Computed values

c-indium oxide, pair made of a Ga substitutional on In and a Mo substitutional on In, charge +2, spin 1/2, on the In site with 6 O at a mean 2.19 Å and the In site with 6 O at a mean 2.19 Å, about C1 symmetry, nucleus: In with 6 O at 2.11 to 2.30 Å, 3.37 Å from the atom with the most spin by hybrid DFT (HSE06) (remark: the isotropic part lacks core polarization) → smallest-magnitude principal value of the ¹¹⁵In hyperfine tensor 194 MHz, principal ¹¹⁵In hyperfine coupling constant of intermediate magnitude 194 MHz, A(¹¹⁵In) principal value (largest in magnitude) 208 MHz
otherwise H-terminated Ge(001)-(2×1), reaction P(SiH3)3(g) → P(SiH3)2* + SiH3* (dissociative adsorption) at the two atoms of one dimer (bare Ge and bare Ge), lateral cell area of 2.56 nm² by HSE06-D3(BJ)//r2SCAN+rVV10 with a ωB97M-V cluster correction (remark: r2SCAN+rVV10 missed its lab check on barriers) → activation barrier relative to the adsorbed state 0.79 eV, ΔE‡ measured from the infinitely separated reactants -0.79 eV, backward reaction barrier 1.53 eV
a-In-Zn-O (cation ratio In:Zn = 5:1), O atom (bonded to 3 In; 3.97 Å from the defect) at an O vacancy (charge +2; the missing O was bonded to 3 In and 1 Zn; nearest metals Zn at 1.3 Å, In at 2.3 Å, In at 2.4 Å, In at 2.9 Å and Zn at 3.2 Å) by HSE06 on r2SCAN geometries (remark: such values missed their lab check; a learned potential made the glass; includes a lasting rearrangement of the glass) → ¹⁷O QCC (C_Q) 5.18 MHz
Al2Ti (space group Cmmm), pair made of the C interstitial and an Al monovacancy, Al vacancy at the 4j site, setting with a < b by RPBE + defect scattering theory (remark: not checked against measurements) → Δρ0,avg/c in the dilute limit 31.9 μΩ cm per at.%
Ti-site B in amorphous Ti35Al15N50, averaged over the different sites by DFT (r2SCAN) (remark: a learned potential made the glass) → Bader charge of B 2.23 e, Bader atomic volume of B 2.0 Å^3, magnetic moment of the boron atom, m(B) 0 μB, nearest-neighbor distance of B 1.47 Å
In-Ga-Zn oxide (amorphous, 3:2:1 metal atomic ratio), O atom (neighbours Ga at 1.88 Å (which has 4 O), Ga at 1.92 Å (4 O), In at 2.21 Å (5 O), In at 2.38 Å (5 O); 2.46 Å from the defect) at an O vacancy holding one H (charge +1; as H on metal; the missing O was bonded to 1 In, 2 Ga and 1 Zn; nearest metals Ga at 1.9 Å, In at 2.4 Å, Zn at 2.5 Å, Ga at 2.6 Å and Ga at 3.5 Å) by LAK on r2SCAN geometries (remark: such values missed their lab check; a learned potential made the glass) → ¹⁷O QCC (C_Q) -2.83 MHz, asymmetry parameter η of the electric field gradient tensor 0.41
the gas-phase dissociative ionization e⁻ + CuF(hfac) → Cu(hfac) + F⁺ + 2 e⁻, hfac: hexafluoroacetylacetonato by r2SCAN-D4//ωB97X-D3(BJ) (remark: not checked against measurements; the double hybrid and the other functionals disagree) → thermochemical reaction threshold ΔE(0 K) 21.60 eV
inverse spinel zinc orthostannate (space group P4122), Pd interstitial by DD-RSH-CAM (remark: a further charge may be stable; a lower state may be missing; this method missed its lab check) → maximum stable charge state 4 e, q_min (lowest stable charge state) 0.00 e
a bilayer of GaSe-type GaInS2 (S-In-Ga-S from the bottom) on SnSe2 midway between AbC AbbA and AbC BccB stacking, sites lettered from the bottom, anions in capitals, strained to a common lattice by HSE06-D3(BJ) on r2SCAN+rVV10 geometries (remark: not checked against measurements; sensitive to the layer spacing, which this method didn't relax) → energy relative to AbC AbbA stacking 25.43 meV per unit cell
HfO2 on In3GaZn2O8 (both amorphous), Hf atom (bonded to 7 O at 2.05 to 2.63 Å; 3.5 Å from the defect's centre; 2.4 Å into the amorphous HfO2 from the interface) at an O vacancy (charge +2; 0.4 Å into the amorphous HfO2 from the interface) in a stack by PBEsol ΔSCF on HSE06 geometries (remark: atoms' shifts narrowly missed their lab check; one small model of the interface; includes a wider rearrangement of the stack; atoms move off their sites; the frozen core made Hf's shifts 21% too large in test molecules) → Hf 4f CLS vs. mean BE inside defect-free a-HfO2 0.64 eV, ΔE_init(Hf 4f) relative to the mean binding energy inside defect-free a-HfO2 0.70 eV, core-hole relaxation contribution to the Hf 4f chemical shift vs. the defect-free a-HfO2 interior average -0.06 eV
Ga_Si defect near the interface of SiO2 with the polar faces of GaN, GaN(0001)/a-SiO2, Ga face, interface 1, 2.0 Å into a-SiO2, site coordinated by 4 O by hybrid DFT (HSE06) (remark: one site in one model) → net magnetic moment (spin only) in charge state +1 0.00 μB, minimum bond length at the Ga atom (Ga–O bond), charge state +1 1.744 Å, intrinsic atomic orbital (IAO) partial charge of Ga in charge state +1 1.22 e
wurtzite GaN (space group P63mc), interstitial Zn, neutral, 1e20 defects/cm³ by PBEsol (partly with r2SCAN force constants) + T-matrix and Boltzmann transport (remark: the same calculation in r2SCAN missed its lab check) → κL (⊥ c, 300 K) 98.8 W m⁻¹ K⁻¹, c-axis lattice thermal conductivity κL at 300 K 87.8 W m⁻¹ K⁻¹
elementary step Co(CH3N(CH3)CH2CHN(CH3)CH3)(ads) → Co(ads) + CH3N(CH3)CH2CHN(CH3)CH3(ads) on the mixed Co/Si-terminated CoSi2(110) surface by optB88-vdW//rev-vdW-DF2 (remark: this method puts whole depositions too far uphill) → ΔEr (each adsorbed species calculated separately) -0.55 eV
a-In-Ga-O (cation ratio In:Ga = 2:1), H atom (neighbours Ga at 1.73 Å (which has 3 O), In at 2.06 Å (5 O), In at 2.34 Å (5 O); nearest O at 2.60 and 2.76 Å) at an O vacancy holding one H (charge +1; as H on metal; the missing O was bonded to 2 In and 1 Ga; nearest metals Ga at 1.9 Å, In at 2.1 Å, In at 2.2 Å, In at 3.4 Å and In at 3.6 Å) by LAK on r2SCAN geometries (remark: such values missed their lab check, which had only other elements; a learned potential made the glass) → nuclear quadrupole coupling constant C_Q of ²H 0.049 MHz, asymmetry parameter η of the electric field gradient tensor 0.54
hydroxylated α-cristobalite SiO2(101) (single silanols, 4.9 OH/nm²), reaction O-InMe2* + MeOH → O-InMe(OMe)* + CH4 (co-reactant's ligand exchange; following O-H* + InMe3 → O-InMe2* + CH4; the grafted In is bonded to one O and one OH of the surface), lateral cell size 1.63 nm² by r2SCAN+rVV10 → final-state In–O bond length (new bond) 2.03 Å, final-state H–O bond length (new bond) 1.02 Å
HCOOH* → CHOH* + O* on ethylbenzene-precovered Ru(10-15) (1.8 molecules/nm²), 1.69 nm² cell, PhEt: ethylbenzene by optB88-vdW//rev-vdW-DF2 (remark: the same calculation in rev-vdW-DF2 missed its lab check on clean surfaces' barriers; an adsorbed state may be short-lived) → Ea from the adsorbed reactant 0.74 eV
C_O with added H near the a-HfO2/a-InGaZn4O7 interface, 6.2 Å from interface 1 on the amorphous InGaZn4O7 side by DFT (r2SCAN) (remark: one site in one model; one charge is only metastable; includes a wider rearrangement of the stack; an unsure charge correction; the same calculation in HSE06 missed its lab check) → Fermi level above the amorphous InGaZn4O7 VBM at which charge states +5 and +4 have equal formation energy 2.89 eV
a-In-Ga-O (cation ratio In:Ga = 1:2), O atom (bonded to 1 In and 2 Ga; 3.03 Å from the defect) at an O vacancy with one H 3.4 Å away (charge +1; as H on metal; the missing O was bonded to 1 In and 3 Ga; the metals nearest to the vacant site are Ga at 1.8 Å, Ga at 2.0 Å, Ga at 2.2 Å, In at 2.7 Å and Ga at 3.3 Å) by LAK on r2SCAN geometries (remark: such values missed their lab check; a learned potential made the glass) → ¹⁷O QCC (C_Q) 4.88 MHz
bare (110)-oriented Mo, loss peak (mostly the B-F stretch of F bonded to B) in the infrared difference spectrum (after less before, reacting groups only, field normal to the surface, 20 cm-1 line width) of the step F* + BF2* → BF3 (earlier: BF3 dissociates at its bond to F), A_cell = 1.1 nm² by r2SCAN+rVV10 (remark: not checked against measurements; the product may have lower forms) → loss of infrared intensity per cell, expressed as that of a single line of equal height 85 km/mol
cleavage of adsorbed SiHCl3 to adsorbed SiHCl2 plus adsorbed Cl on Ru/Si-terminated CsCl-type RuSi(110) precovered to 2.1 tmm per nm², 0.97 nm² cell, tmm: trimethylenemethane by harmonic transition-state theory on r2SCAN+rVV10//rev-vdW-DF2 (remark: the same calculation in rev-vdW-DF2 missed its lab check on clean surfaces' barriers) → log10 of the backward rate constant in site⁻¹ s⁻¹ at 300 °C and unit coverages -4.7, log10 of the unblocked reaction probability per gas-surface encounter at 300 °C (no blocking by the layer) -5.5
purple plague (AuAl2) (space group Fm-3m), vacancy-mediated migration of Nb, Al sublattice, paired with V_Al, rich limits at the elemental references or the onset of spontaneous vacancy formation, other compounds not considered by optB86b-vdW on r2SCAN geometries (remark: the same calculation in r2SCAN missed its lab check; diffusion in real samples may be far faster) → Ea for diffusion, equilibrium cv, Au-rich 1.98 eV, Ea for diffusion, equilibrium cv, Al-rich 2.64 eV
one Cl atom on free-standing graphene with a divacancy whose 4 rim atoms are replaced by N by transition-state theory on r2SCAN+rVV10 (remark: not checked against measurements; a lower site may be missing; the atom probably desorbs more easily than it passes; rough, by a factor of ten or more; no tunnelling) → log10 of the hopping rate in 1/s over the barrier through the sheet, from the landing position at 25 °C -40.3, log10 of the prefactor for crossing the barrier through the sheet in s⁻¹, from where it lands, 25 °C 11.3, log10 of the hopping rate in 1/s over the barrier through the sheet, from the landing position at 400 °C -11.5, log10 of the prefactor for crossing the barrier through the sheet in s⁻¹, from where it lands, 400 °C 11.3
interstitial H in amorphous In-Ga-Zn-O with an In:Ga:Zn atomic ratio of 1:1:4, 156-atom supercell, sample 1 by DFT (r2SCAN) (remark: a learned potential made the glass; the activation energy is too high, to judge by measurements) → percolation threshold energy for long-range hopping above the most stable site, charge state +1 1.07 eV
Pt2Al3 (space group P-3m1), free-standing [10-10] NW (diameter 0.75 nm), 20 atoms per unit cell, composition Al12Pt8, T = 300 K, transport along the wire axis by DFT (r2SCAN) (remark: not checked against measurements; partly reconstructed from the ideal cut; a lower structure may have been missed) → Sharvin conductance at a Fermi-level offset of -0.2 eV 1.78 G₀, Sharvin conductance at a Fermi-level offset of -0.1 eV 1.81 G₀, Sharvin conductance at a Fermi-level offset of +0.1 eV 1.51 G₀, Sharvin conductance at a Fermi-level offset of +0.2 eV 1.60 G₀